Simulation summary

## H-decorated V_O near the interface between the (001) face of monoclinic HfO2 and amorphous SiO2, 1.5 Å from interface 1, on the monoclinic HfO2 side
r²SCAN results
remark: one site in one model; shallow levels aren't counted; the passivant doesn't stay bonded at the defect; the defect moves or rebonds away from this site; includes a wider rearrangement of the stack; its depth differs with its charge
lowest-energy charge state with the Fermi level at the valence-band maximum of monoclinic HfO2: 3 e
stable charge with the Fermi level at the CBM of monoclinic HfO2: -1 e